compound; symmetry; system; functional; result
YSe2 (yttrium diselenide); P21/c; (001) surface, outermost layer YSe2, subsurface YSe2; DFT-r2SCAN; outward shift δz of outer Y atoms with respect to mid-slab -0.41 Å
EuBi2O4Br; P4/mmm; (114) surface, ending in BiO2 over EuBr; DFT-r2SCAN; "outward shift δz of outer Bi atoms with respect to mid-slab 0.00 Å; outward shift δz of outer O atoms with respect to mid-slab -0.13 Å"
H6 Mg2 Na2 Ni1; Pnma; (110) surface, outermost layer NaH, subsurface NaMg2H2; DFT-r2SCAN; "outward shift δz of outer H atoms with respect to mid-slab 0.10 Å; outward shift δz of outer Na atoms with respect to mid-slab 0.05 Å"
Cr2 O6 Te1; P42/mnm; (100) surface, outermost layer 3 O, subsurface Cr2Te; r2SCAN+U; outward shift δz of outer O atoms with respect to mid-slab 0.06 Å